DFT results

| Formula | System | Functional | Remark | Result |
|---|---|---|---|---|
| F_O in low-density a-InGaZnO$_4$ (5.24 g/cm³) | at the oxygen site bound to gallium at 1.81 and 1.85 Å and to zinc at 2.01 Å before defect formation | DFT-HSE06 | a learned potential made the glass; not checked against measurements; one site in one model; may include the glass's own relaxation; the ion has left its site, so it's more like an interstitial near a neutral vacancy | (+/-) transition level below the conduction band -0.56 eV |
| interstitial O$_2$ in a-InGaZnO with In:Ga:Zn = 1:2:1 | site: beside a void, form at q = 0: triplet O$_2$, metal bonds: none on either O | DFT-HSE06 | a learned potential made the glass; not checked against measurements, and a related check on crystals missed; one site in one model; includes a lasting rearrangement of the glass | (0/2-) transition level below the conduction band 0.86 eV; (-/2-) double acceptor level below the conduction band 0.96 eV |
| oxygen vacancy in amorphous gallium–zinc oxide (Ga:Zn atomic ratio 2:1) | sample #2, 168 atoms | HISS | a learned potential made the glass; not checked against measurements | trap depth below E$_C$ of the (+2/0) level, with the energetically preferred site taken for each charge 0.49 eV |
| N_O defect in amorphous Ga$_2$O$_3$ | on a threefold-coordinated O site with Ga neighbors at 1.86, 1.86 and 1.91 Å in the pristine host | HSE06 (relaxed in HSE06) | a learned potential made the glass; not checked against measurements, and a related check on crystals missed; the RPA puts such levels lower in energy; one site in one model; includes a lasting rearrangement of the glass | (+/-) transition level below the conduction band 1.21 eV |
| F-doped amorphous Ga-Zn-O (one F_O, Ga:Zn = 5:1) | on a threefold-coordinated O site with Ga neighbors at 1.84, 1.92 and 1.96 Å in the pristine host | DD-PBE0 | a learned potential made the glass; not checked against measurements; one site in one model | (+/-) transition level below the conduction band 0.05 eV |
| interstitial O$_2$ in a-InGaZnO with In:Ga:Zn = 10:1:1 | at a site beside a void where it rests at charge 0 as a triplet O2 molecule, with O bonded to In at 2.61 Å, and O bonded to Zn at 2.40 Å | DD-PBE0 | a learned potential made the glass; not checked against measurements, and a related check on crystals missed; one site in one model | (0/2-) transition level below the conduction band 0.77 eV; (0/-) acceptor level below the conduction band 0.84 eV; (-/2-) double acceptor level below the conduction band 0.70 eV |
| H_i defect in amorphous In-Ga-Zn oxide, cation ratio In:Ga:Zn = 1:1:4 | mean of the samples | HSE06 (relaxed in HSE06) | a learned potential made the glass; not checked against measurements; the RPA puts such levels lower in energy | E$_{CBM}$ − ε(+1/-1) for the lowest-energy site at each q (hydride only at q = -1) -0.77 eV |
| N_O defect in a-In-Ga-Zn-O with a cation ratio of In:Ga:Zn = 2:2:1 | at the oxygen site bound to gallium at 1.83 and 1.87 Å and to indium at 2.19 Å before defect formation | DD-PBE0 | a learned potential made the glass; not checked against measurements, and a related check on crystals missed; one site in one model | (+/-) transition level below the conduction band 1.24 eV; (+/-) transition level above the valence band 2.33 eV |
| self-trapped holes (peroxide, charge state +2) in amorphous Ga-Zn-O (Ga:Zn = 1:5) | in a few-Å radius around a VBM O site, initial first shell: 4 Zn at 1.93, 2.01, 2.04, 2.08 Å | DD-PBE0 | a learned potential made the glass; not checked against measurements, and a related check on crystals missed; one site in one model | (2+/0) transition level below the conduction band 2.45 eV; (2+/0) transition level above the valence band 1.15 eV |
| F-doped amorphous In-Zn-O (one F_O, In:Zn = 1:3) | O site, pre-defect nearest-neighbor distances 2.08 Å (In), 2.11 Å (In), 2.15 Å (Zn), 2.35 Å (In) | HSE06 (relaxed in HSE06) | a learned potential made the glass; not checked against measurements; one site in one model | (+/-) transition level below the conduction band -1.74 eV |
| Cl_O defect in a-In-Ga-Zn-O with a cation ratio of In:Ga:Zn = 1:4:1 | O site with initial bond lengths O–Zn = 1.96 and 1.98 Å, O–Ga = 2.02 Å, O–In = 2.17 Å | DFT-HSE06 | a learned potential made the glass; not checked against measurements; one site in one model | (+/-) transition level below the conduction band -0.56 eV |
| C on B's site beside C on N's site in free-standing monolayer h-BN | - | DFT-HSE06 | the electrons may not be bound; the conduction band edge is a weakly bound state; such values missed their lab check | (0/-) acceptor level below the conduction band -0.34 eV |
| F-doped amorphous In-Ga-O (one F_O, In:Ga = 2:1) | O site originally coordinated by four In atoms at 2.16, 2.17, 2.25 and 2.30 Å | HSE06 (relaxed in HSE06) | a learned potential made the glass; not checked against measurements; one site in one model; may include the glass's own relaxation; includes a lasting rearrangement of the glass | (+/-) transition level below the conduction band -1.32 eV |
| N on O's site in amorphous In-Zn oxide (In:Zn = 1:5) | at an O site originally bonded to Zn at 1.95 Å, Zn at 1.96 Å, Zn at 1.96 Å, Zn at 2.01 Å | HISS | a learned potential made the glass; not checked against measurements, and a related check on crystals missed; one site in one model | (+/-) transition level below the conduction band 1.09 eV; (+/-) transition level above the valence band 1.78 eV |
| O_i defect in amorphous In-Ga-Zn oxide, cation ratio In:Ga:Zn = 1:3:2 | peroxide site, bond lengths at q = 0: O(1)–Ga 1.89 Å, O(1)–In 2.13 Å, O(2)–Ga 1.93 Å, O(2)–In 2.55 Å | DFT-r2SCAN | a learned potential made the glass; not checked against measurements, and a related check on crystals missed; a single hole may be bound too weakly; one site in one model | (0/-) acceptor level below the conduction band 0.78 eV; (-/2-) double acceptor level below the conduction band 1.35 eV; (0/-) acceptor level above the valence band 0.81 eV; (-/2-) double acceptor level above the valence band 0.24 eV |
| O_i defect in amorphous In-Ga-Zn oxide, cation ratio In:Ga:Zn = 2:1:1 | site that forms a peroxide in charge state 0, with O–In bond lengths of 2.25 and 2.34 Å for one O and 2.23, 2.29 and 2.30 Å for the other | HISS | a learned potential made the glass; not checked against measurements, and a related check on crystals missed; one site in one model | (0/2-) transition level below the conduction band 1.13 eV; (0/2-) transition level above the valence band 1.91 eV |